DFT results

LaYAc2Sb2 [P-4m2] / r²SCAN / lowest principal value of ρe-ph at 300 K from the r2SCAN functional 100.25 μΩ-cm / maximum-to-minimum directional resistivity ratio from the r²SCAN functional 4.73 / Ziman resistivity ρe-ph at T = 77 K (r²SCAN) 29.93 μΩ-cm / phonon-limited temperature coefficient of resistivity α (r2SCAN, 300 K) 0.341 % per K / Drude momentum relaxation time at T = 300 K calculated with r²SCAN 6.3 fs / plasma energy ħω_p (r2SCAN) 2.39 eV
CuAl2-type Zr2Ni / r²SCAN / lowest principal value of ρe-ph at 300 K from the r2SCAN functional 77.96 μΩ-cm / maximum-to-minimum directional resistivity ratio from the r²SCAN functional 1.51 / Ziman resistivity ρe-ph at T = 77 K (r²SCAN) 16.04 μΩ-cm / phonon-limited temperature coefficient of resistivity α (r2SCAN, 300 K) 0.352 % per K / Drude momentum relaxation time at T = 300 K calculated with r²SCAN 5.9 fs / plasma energy ħω_p (r2SCAN) 3.07 eV
NaCl-type indium monotelluride / r²SCAN / lowest principal value of ρe-ph at 300 K from the r2SCAN functional 24.70 μΩ-cm
Li2CuSn [F-43m] / r²SCAN / lowest principal value of ρe-ph at 300 K from the r2SCAN functional 7.37 μΩ-cm / maximum-to-minimum directional resistivity ratio from the r²SCAN functional 1 / phonon-limited electrical resistivity at 77 K from the Ziman formula 1.13 μΩ-cm / phonon-limited temperature coefficient of resistivity α (r2SCAN, 300 K) 0.376 % per K / Drude momentum relaxation time at T = 300 K calculated with r²SCAN 14.2 fs / plasma energy ħω_p (r2SCAN) 6.83 eV
Sc2RhIr [Fm-3m] / r²SCAN / lowest principal value of ρe-ph at 300 K from the r2SCAN functional 4.48 μΩ-cm / maximum-to-minimum directional resistivity ratio from the r²SCAN functional 1 / Ziman resistivity ρe-ph at T = 77 K (r²SCAN) 0.62 μΩ-cm / phonon-limited temperature coefficient of resistivity α (r2SCAN, 300 K) 0.38 % per K / electron momentum relaxation time at 300 K (Drude model) 76.5 fs / plasma energy ħω_p (r2SCAN) 3.78 eV
C15 yttrium dialuminide / r²SCAN / lowest principal value of ρe-ph at 300 K from the r2SCAN functional 28.50 μΩ-cm / maximum-to-minimum directional resistivity ratio from the r²SCAN functional 1 / Ziman resistivity ρe-ph at T = 77 K (r²SCAN) 3.22 μΩ-cm / phonon-limited temperature coefficient of resistivity α (r2SCAN, 300 K) 0.38 % per K / electron momentum relaxation time at 300 K (Drude model) 12.4 fs / plasma energy ħω_p (r2SCAN) 3.72 eV
Y3NiGa5 [P-62m] / r²SCAN / lowest principal value of ρe-ph at 300 K from the r2SCAN functional 37.49 μΩ-cm / maximum-to-minimum directional resistivity ratio from the r²SCAN functional 1.02 / Ziman resistivity ρe-ph at T = 77 K (r²SCAN) 5.79 μΩ-cm / phonon-limited temperature coefficient of resistivity α (r2SCAN, 300 K) 0.36 % per K / Drude momentum relaxation time at T = 300 K calculated with r²SCAN 18.3 fs / plasma energy ħω_p (r2SCAN) 2.66 eV
Y2TcH6 [Fm-3m] / r²SCAN / lowest principal value of ρe-ph at 300 K from the r2SCAN functional 141.83 μΩ-cm / maximum-to-minimum directional resistivity ratio from the r²SCAN functional 1 / Ziman resistivity ρe-ph at T = 77 K (r²SCAN) 24.02 μΩ-cm / phonon-limited temperature coefficient of resistivity α (r2SCAN, 300 K) 0.368 % per K / Drude momentum relaxation time at T = 300 K calculated with r²SCAN 3.9 fs / plasma energy ħω_p (r2SCAN) 2.96 eV
LaRh3C [Pm-3m] / r²SCAN / lowest principal value of ρe-ph at 300 K from the r2SCAN functional 31.09 μΩ-cm / maximum-to-minimum directional resistivity ratio from the r²SCAN functional 1 / Ziman resistivity ρe-ph at T = 77 K (r²SCAN) 5.46 μΩ-cm / phonon-limited temperature coefficient of resistivity α (r2SCAN, 300 K) 0.37 % per K / Drude momentum relaxation time at T = 300 K calculated with r²SCAN 17.5 fs / plasma energy ħω_p (r2SCAN) 3.00 eV
Li2PdH [R-3m] / r²SCAN / lowest principal value of ρe-ph at 300 K from the r2SCAN functional 3.40 μΩ-cm / maximum-to-minimum directional resistivity ratio from the r²SCAN functional 15.33 / Ziman resistivity ρe-ph at T = 77 K (r²SCAN) 0.73 μΩ-cm / phonon-limited temperature coefficient of resistivity α (r2SCAN, 300 K) 0.391 % per K / Drude momentum relaxation time at T = 300 K calculated with r²SCAN 39.9 fs / plasma energy ħω_p (r2SCAN) 4.98 eV
Ti2CdC MAX phase / r²SCAN / lowest principal value of ρe-ph at 300 K from the r2SCAN functional 11.92 μΩ-cm / maximum-to-minimum directional resistivity ratio from the r²SCAN functional 5.31 / Ziman resistivity ρe-ph at T = 77 K (r²SCAN) 2.09 μΩ-cm / phonon-limited temperature coefficient of resistivity α (r2SCAN, 300 K) 0.40 % per K / electron momentum relaxation time at 300 K (Drude model) 17.2 fs / plasma energy ħω_p (r2SCAN) 4.18 eV
Ti2InC [P6_3/mmc] / r²SCAN / lowest principal value of ρe-ph at 300 K from the r2SCAN functional 8.74 μΩ-cm / maximum-to-minimum directional resistivity ratio from the r²SCAN functional 4.82 / Ziman resistivity ρe-ph at T = 77 K (r²SCAN) 1.05 μΩ-cm / phonon-limited temperature coefficient of resistivity α (r2SCAN, 300 K) 0.43 % per K / electron momentum relaxation time at 300 K (Drude model) 31.4 fs / plasma energy ħω_p (r2SCAN) 3.62 eV
SrMg2In2 [I4/mmm] / r²SCAN / lowest principal value of ρe-ph at 300 K from the r2SCAN functional 17.93 μΩ-cm / maximum-to-minimum directional resistivity ratio from the r²SCAN functional 1.1 / Ziman resistivity ρe-ph at T = 77 K (r²SCAN) 3.66 μΩ-cm / phonon-limited temperature coefficient of resistivity α (r2SCAN, 300 K) 0.351 % per K / Drude momentum relaxation time at T = 300 K calculated with r²SCAN 10.6 fs / plasma energy ħω_p (r2SCAN) 4.92 eV
L12 lanthanum tristannide [Pm-3m] / r²SCAN / lowest principal value of ρe-ph at 300 K from the r2SCAN functional 26.55 μΩ-cm
LaRuSi [P4/nmm] / r²SCAN / lowest principal value of ρe-ph at 300 K from the r2SCAN functional 44.62 μΩ-cm
SrPd3Be2 [P6/mmm] / r²SCAN / lowest principal value of ρe-ph at 300 K from the r2SCAN functional 5.09 μΩ-cm / maximum-to-minimum directional resistivity ratio from the r²SCAN functional 3.52 / Ziman resistivity ρe-ph at T = 77 K (r²SCAN) 1.47 μΩ-cm / phonon-limited temperature coefficient of resistivity α (r2SCAN, 300 K) 0.388 % per K / electron momentum relaxation time at 300 K (Drude model) 17.4 fs / plasma energy ħω_p (r2SCAN) 5.37 eV
HfSiS [P4/nmm] / r²SCAN / lowest principal value of ρe-ph at 300 K from the r2SCAN functional 12.13 μΩ-cm / maximum-to-minimum directional resistivity ratio from the r²SCAN functional 6.68 / Ziman resistivity ρe-ph at T = 77 K (r²SCAN) 1.62 μΩ-cm / temperature coefficient of the phonon-limited resistivity at 300 K 0.41 % per K / Drude momentum relaxation time at T = 300 K calculated with r²SCAN 37.3 fs / plasma energy ħω_p (r2SCAN) 2.78 eV
ZrZnGaAl [Pmmm] / r²SCAN / lowest principal value of ρe-ph at 300 K from the r2SCAN functional 6.69 μΩ-cm / maximum-to-minimum directional resistivity ratio from the r²SCAN functional 1.14 / Ziman resistivity ρe-ph at T = 77 K (r²SCAN) 0.88 μΩ-cm / phonon-limited temperature coefficient of resistivity α (r2SCAN, 300 K) 0.38 % per K / Drude momentum relaxation time at T = 300 K calculated with r²SCAN 20.8 fs / plasma energy ħω_p (r2SCAN) 5.74 eV
LiCa2Pd2 [Immm] / r²SCAN / lowest principal value of ρe-ph at 300 K from the r2SCAN functional 4.58 μΩ-cm / maximum-to-minimum directional resistivity ratio from the r²SCAN functional 2.08 / Ziman resistivity ρe-ph at T = 77 K (r²SCAN) 1.19 μΩ-cm / phonon-limited temperature coefficient of resistivity α (r2SCAN, 300 K) 0.361 % per K / Drude momentum relaxation time at T = 300 K calculated with r²SCAN 28.7 fs / plasma energy ħω_p (r2SCAN) 5.04 eV
Ti2TaC3 [Immm] / r²SCAN / lowest principal value of ρe-ph at 300 K from the r2SCAN functional 14.42 μΩ-cm / maximum-to-minimum directional resistivity ratio from the r²SCAN functional 1.11 / Ziman resistivity ρe-ph at T = 77 K (r²SCAN) 1.08 μΩ-cm / phonon-limited temperature coefficient of resistivity α (r2SCAN, 300 K) 0.488 % per K / electron momentum relaxation time at 300 K (Drude model) 10.2 fs / plasma energy ħω_p (r2SCAN) 5.66 eV
D022 hafnium trialuminide / r²SCAN / lowest principal value of ρe-ph at 300 K from the r2SCAN functional 9.21 μΩ-cm / maximum-to-minimum directional resistivity ratio from the r²SCAN functional 1.09 / Ziman resistivity ρe-ph at T = 77 K (r²SCAN) 1.05 μΩ-cm / phonon-limited temperature coefficient of resistivity α (r2SCAN, 300 K) 0.393 % per K / Drude momentum relaxation time at T = 300 K calculated with r²SCAN 20.6 fs / plasma energy ħω_p (r2SCAN) 5.01 eV
Li2NiGa [F-43m] / r²SCAN / lowest principal value of ρe-ph at 300 K from the r2SCAN functional 8.28 μΩ-cm / maximum-to-minimum directional resistivity ratio from the r²SCAN functional 1 / phonon-limited electrical resistivity at 77 K from the Ziman formula 1.20 μΩ-cm / phonon-limited temperature coefficient of resistivity α (r2SCAN, 300 K) 0.38 % per K / Drude momentum relaxation time at T = 300 K calculated with r²SCAN 12.3 fs / plasma energy ħω_p (r2SCAN) 6.93 eV
perovskite CaNiH3 / r²SCAN / lowest principal value of ρe-ph at 300 K from the r2SCAN functional 2.64 μΩ-cm / maximum-to-minimum directional resistivity ratio from the r²SCAN functional 1 / Ziman resistivity ρe-ph at T = 77 K (r²SCAN) 0.13 μΩ-cm / phonon-limited temperature coefficient of resistivity α (r2SCAN, 300 K) 0.80 % per K / Drude momentum relaxation time at T = 300 K calculated with r²SCAN 67.9 fs / plasma energy ħω_p (r2SCAN) 5.23 eV
Li5Ga4 [P-3m1] / r²SCAN / lowest principal value of ρe-ph at 300 K from the r2SCAN functional 12.66 μΩ-cm / maximum-to-minimum directional resistivity ratio from the r²SCAN functional 1.04 / Ziman resistivity ρe-ph at T = 77 K (r²SCAN) 1.80 μΩ-cm / phonon-limited temperature coefficient of resistivity α (r2SCAN, 300 K) 0.38 % per K / Drude momentum relaxation time at T = 300 K calculated with r²SCAN 16.1 fs / plasma energy ħω_p (r2SCAN) 4.85 eV